Simulation summary

With PBEsol+DMFT, we obtain for TiAlTa2O8 (I-4) a calculated band gap of 0.85 eV.

Calculations on MoZrSeTe3 (P3m1) with OFR2 yield a calculated band gap of 0.00 eV.